triclinic RbOsH$_{2}$Cl$_{8}$ [P$\bar{1}$, triclinic]
functional: r2SCAN+rVV10
hole effective mass m$_{h}$* at 19° from [100]: 5.1 mₑ
m*$_{h}$ (25° off [10$\bar{1}$]): 9.6 mₑ
m$_{h}$* (11° from b*): 18 mₑ

tetragonal FeGeAsO [P4/nmm, tetragonal]
functional: r2SCAN+rVV10
zz component of the Fe electric-field-gradient tensor in its principal axis system: 1.38 ×10²¹ V/m²
iron electric field gradient (EFG) asymmetry parameter: 0.06
zz component of the Ge electric-field-gradient tensor in its principal axis system: -3.38 ×10²¹ V/m²
germanium electric field gradient (EFG) asymmetry parameter: 0.04
size of the Ge NMR quadrupolar coupling C$_{Q}$: 16.0 MHz
highest Ge NQR frequency: 2.67 MHz

tetragonal La$_{2}$MgCoTe [P4/mmm, tetragonal]
functional: r2SCAN+rVV10
reflectance at 450 nm: 43 %
reflectance at 550 nm: 35 %
reflectance at 633 nm: 37 %
reflectance at 650 nm: 38 %

monoclinic Gd$_{2}$Si$_{4}$CN$_{6}$ [P2$_{1}$/c, monoclinic]
functional: HSE06
computed minimum direct energy gap: 4.29 eV